formula & space group & system & theory & remark & result \\
\hline
Mo$_2$C (dimolybdenum carbide) & P$\bar{3}$1m & (10$\bar{1}$0) facet, film 13.5 angstroms in thickness & HSE & doubtful: it includes the strain energy of another functional's geometry & surface energy per unit area 3.34 J/m2 \\
MnTlCs$_2$Cl$_6$ & Fm$\bar{3}$m & - & GGA-PBEsol & - & DOS near E$_F$ (about ±0.2 eV) 0.228 states/eV per atom; spin polarisation near the Fermi level 100 %; isotropic shear modulus μ (Hill approximation) 9.37 GPa; modulus of elasticity (Hill average) 24.89 GPa; elastic constant C$_{11}$ 44.62 GPa; elastic constant C$_{12}$ 14.01 GPa \\
Al$_2$Zn$_{13}$ & R$\bar{3}$m & neutral vacancy on the Zn sublattice (V$_\text{Zn}$) (6-fold site), aluminum-rich, 30 atoms/cell & optPBE-vdW & doubtful: it includes the strain energy of another functional's geometry & E$_{form}$ 0.57 eV \\
CsHO & Pnma & (110) facet, film 9.2 angstroms in thickness & WC & doubtful: it includes the strain energy of another functional's geometry & surface energy per unit area 0.19 J/m2 \\
CdK$_2$Cs$_2$AsP & R3m & - & DFT-LDA & - & E$_{form}$ -0.41 eV per atom \\
PdCu3 & P63/mmc & (10-10) surface, 9.0 Å film & WC & - & DOS near E$_F$ (about ±0.2 eV) 0.298 states/eV per atom \\
Ga$_2$InAlP$_3$Sb & Pm & - & PET-OMat-S (machine-learned potential) & - & v$_L$ (polycrystal) 5.068 km s⁻¹; v$_t$ (polycrystal) 2.874 km s⁻¹; Debye temperature Θ$_D$ from the average sound velocity 328.5 K \\
Ga$_3$ZnAg$_4$La$_2$ & P$\bar{4}$m2 & - & r²SCAN & - & lattice parameter a 4.464 Å; lattice parameter c 10.59 Å \\
Pd$_7$Te & Fm$\bar{3}$m & - & HSE & - & bulk elastic modulus 165 GPa \\
NiPt$_2$ & I4/mmm & (001) facet, film 11.0 angstroms in thickness & PET-OMat-S (machine-learned potential) & - & surface energy per unit area 1.82 J/m2 \\
AgPd$_2$Sc & P4/mmm & neutral Pd-on-Ag antisite (Pd$_\text{Ag}$), 32 atoms per supercell & r²SCAN & - & average outward relaxation of the first-neighbor shell around the defect -0.024 Å; maximum atomic displacement in the host lattice 0.080 Å \\
Rb2KVOF5 & I4mm & Ba substituting for Rb, 1 in 6 & vdW-DF2 & - & calculated width of the largest electronic gap close to E$_F$ 2.303 eV; calculated energy of the lowest unoccupied state relative to the highest occupied state 0.000 eV \\
MoV & Pm$\bar{3}$m & (110) facet, film 12.9 angstroms in thickness & GGA-PBEsol & - & surface energy per unit area 2.98 J/m2 \\
Au$_3$Na$_2$KC$_6$ & C2/m & - & GGA-PBEsol & - & mean Na–neighbor distance (8 nearest neighbors) 2.806 Å; mean K–neighbor distance (8 nearest neighbors) 2.916 Å \\
Ru$_2$LaSi$_2$N & I4/mmm & (100) facet, film 4.1 angstroms in thickness & SCAN+rVV10 & doubtful & DOS near E$_F$ (about ±0.2 eV) 0.399 states/eV per atom \\
HgFr$_2$F$_2$Cl$_2$ & I4/mmm & - & r²SCAN & - & m$_h$* (harmonic average over directions) 2.114 mₑ \\
CaSr$_3$O$_{12}$ & C2 & - & MACE-MPA-0 (machine-learned potential) & - & bulk elastic modulus 64 GPa \\
TaGeSb & P4/nmm & - & mBEEF & doubtful: it includes the strain energy of another functional's geometry & E$_{form}$ -0.21 eV per atom \\
CoFe$_6$ & R$\bar{3}$ & (11$\bar{2}$0) facet, film 10.5 angstroms in thickness & EAM (force field) & - & surface energy per unit area 1.68 J/m2 \\
Ca$_2$NBr (calcium nitride bromide) & R$\bar{3}$m & (11$\bar{2}$0) facet, film 3.7 angstroms in thickness & GGA-PBEsol & - & electron affinity 1.84 eV \\
Mg3ZnO4 & P4/nmm & (100) surface, 6.0 Å film & HISS & - & calculated VBM–CBM gap 3.53 eV \\
GaPdMg & P$\bar{6}$2m & - & SOGGA & - & DOS near E$_F$ (about ±0.2 eV) 0.359 states/eV per atom \\
Zr3Ta2AlC2 & P3m1 & Ga substituting for Al, 1 in 4 & HSE & - & DOS near E$_F$ (about ±0.4 eV) 0.487 states/eV per atom \\
CuAu$_2$ & - & (001) surface slab, roughly 11 Å in thickness, outermost Au sites occupied by Ag & HSE & - & calculated VBM–CBM gap 0.00 eV \\